With r2SCAN+rVV10, we obtain for Ca2Sb2S5 (P2_1/c, No. 14) a modulus of rigidity (G) of 22 GPa and an E-modulus of 54 GPa. With DFT-r2SCAN, we obtain for the (001) surface of ScCu (Pnma, No. 62) an E_surf of 1.48 J m⁻². Calculations on CdZn4Se4S (I-4, No. 82) with r2SCAN+rVV10 yield an E_form of -0.82 eV/atom. With DFT-r2SCAN, we obtain for the (10-13) surface of hexagonal Laves phase HoOs2 an E_surf of 2.32 J m⁻². With DFT-r2SCAN, we obtain for Ca5Cu2N4 (P4/ncc) a K0 of 72 GPa. With DFT-r2SCAN, we obtain for Mn24Fe5 (Fmm2, No. 42) a K0 of 72 GPa. With DFT-HSE06, we obtain for Cd8Zn3RhTe12 (P1, No. 1) a calculated VBM–CBM gap of 1.28 eV. With DFT-r2SCAN, we obtain for K3BiO4 (P2/c, No. 13) a modulus of rigidity (G) of 23 GPa and an E-modulus of 60 GPa.